Compound; System; Theory; Remark; Result
non-crystalline In–Ga–Zn oxide with [In]:[Ga]:[Zn] = 1:3:2; O atom (neighbours Ga at 1.86 Å (which has 4 O), Zn at 2.09 Å (4 O), In at 2.13 Å (5 O), In at 2.39 Å (6 O)), defect-free, quenched sample 2, 1 eV broadening, energy scale calibrated to ZnO's measured peak; r²SCAN with half a core hole; "not checked against measurements; a learned potential made the glass"; "peak cross-section of the O K-edge absorption (1st of 2 peaks) 0.94 Mb; peak cross-section of the O K-edge absorption (2nd of 2 peaks) 1.21 Mb"
β-Si3N4(0001) with 6.0 NH2 and 6.0 NH per nm²; reaction N-H* + AlCl3 → N-AlCl2* + HCl (first ligand exchange), 1.50 nm² cell; ωB97M-V//r²SCAN+rVV10 with a CCSD(T) cluster correction; not checked against measurements; "adsorption energy before reaction (negative if bound) -2.36 eV; reaction energy (from the separated reactants to the separated products) -0.62 eV; reaction energy (from the separated reactants to the adsorbed products, before desorption) -1.00 eV; desorption energy of the gaseous product 0.38 eV"
amorphous Al2O3 with 7.2 OH per nm²; reaction MoCp2H2 → MoH(C5H5)2* + H* (MoCp2H2 = bis(cyclopentadienyl)dihydridomolybdenum), 1.11 nm² cell, gas at 10 Pa; transition-state theory on HSE06-D3(BJ)//r²SCAN+rVV10; "r2SCAN+rVV10 missed its lab check on sticking probabilities; one patch of a glass that a learned potential made; the product can fall back, so it assumes a further step that takes 1 s; the slab has a lower form; with estimated vibrations"; "log10 of the net rate per site in s⁻¹, ignoring competing reactions (150 °C) -23.3; log10 of the net rate per site in s⁻¹, ignoring competing reactions (250 °C) -21.2; log10 of the net rate per site in s⁻¹, ignoring competing reactions (350 °C) -20.0; log10 of the net rate per site in s⁻¹, ignoring competing reactions (450 °C) -19.2"
a-SiO2 with 4.1 OH/nm²; etch step (*O)2SiF2 + HCl(g) → (*O)SiClF2 + *OH (HCl breaking the Si-O back bond), at a site where one Si atom starts bonded to F at 1.58, F at 1.58, O at 1.59, O at 1.61 Å, 1.45 nm² cell; HSE06-D3(BJ)//r²SCAN+rVV10; "not checked against measurements; one patch of a glass that a learned potential made; one site of one small amorphous model; the reference surface relaxed to a lower form; the surface is metastable, as it has a lower form"; "adsorption energy before reaction (negative if bound) -0.36 eV; reaction energy (from the separated reactants to the product) 0.22 eV; reaction energy (from the separated reactants to the product, at the best site found) -0.04 eV"